{"formula": "potassium copper tin fluoride KCu2SnF8", "sg": "P-1, #2", "xc": "r2SCAN+U", "abs(CQ) for Cu [MHz]": 36.2, "highest ν_NQR(Cu) [MHz]": 20.8, "electric field gradient Vzz at Sn [×10²¹ V/m²]": -3.59, "asymmetry parameter of the electric field gradient at Sn": 0.93}
{"formula": "intermetallic Ca2ZnAl", "sg": "P4/mmm, #123", "xc": "DFT-r2SCAN", "abs(CQ) for Zn [MHz]": 3.67, "highest ν_NQR(Zn) [MHz]": 1.10, "electric field gradient Vzz at Al [×10²¹ V/m²]": -1.42, "asymmetry parameter of the electric field gradient at Al": 0.00, "abs(CQ) for Al [MHz]": 5.04, "highest ν_NQR(Al) [MHz]": 1.51}
{"formula": "HfCu2Zn2", "sg": "Pmmn", "xc": "DFT-r2SCAN", "cell volume per atom [Å³ per atom]": 14.6}
{"formula": "MgP2", "sg": "Pna21", "xc": "DFT-r2SCAN", "electric field gradient Vzz at Mg [×10²¹ V/m²]": -0.72, "asymmetry parameter of the electric field gradient at Mg": 0.54, "abs(CQ) for Mg [MHz]": 3.45, "highest ν_NQR(Mg) [MHz]": 0.984}
{"formula": "LaHSe", "sg": "P6_3/mmc, #194", "xc": "DFT-r2SCAN", "formation enthalpy [eV/atom]": -1.76}
{"formula": "2-manganese tetraphosphide", "xc": "DFT-r2SCAN", "average QTAIM charge of Mn [e]": 0.56, "average QTAIM charge of P [e]": -0.14}
{"formula": "AgSb2TeSe3", "sg": "R-3m, #166", "xc": "r2SCAN+rVV10", "Im ε_inter at ħω = 0.5 eV": 13, "Im ε_inter at ħω = 0.75 eV": 3.0, "Im ε_inter at ħω = 1 eV": 3.4, "Im ε_inter at ħω = 1.25 eV": 2.9, "Im ε_inter at ħω = 1.5 eV": 3.0, "Im ε_inter at ħω = 2 eV": 11}
{"formula": "Hg5Te4S", "sg": "R3m, #160", "xc": "r2SCAN+rVV10", "bulk modulus [GPa]": 45}